{"compound": "Sn_Zn point defect close to the interface of amorphous Al2O3 on amorphous InGaZn4O7", "system": "0.3 Å into the amorphous InGaZn4O7 from interface 1", "method": "HISS", "remark": "one site in one model; shallow levels aren't counted", "preferred charge state for a Fermi level at the valence band top of amorphous InGaZn4O7 [e]": 2, "stable charge q with the Fermi energy at the amorphous InGaZn4O7 conduction-band edge [e]": 0.00}
{"compound": "N_O point defect close to the interface of amorphous HfO2 on amorphous InGaZn4O7", "system": "6.7 Å into the amorphous InGaZn4O7 from interface 1", "method": "HISS", "remark": "one site in one model; shallow levels aren't counted; includes a wider rearrangement of the stack", "preferred charge state for a Fermi level at the valence band top of amorphous InGaZn4O7 [e]": 3, "stable charge q with the Fermi energy at the amorphous InGaZn4O7 conduction-band edge [e]": -1}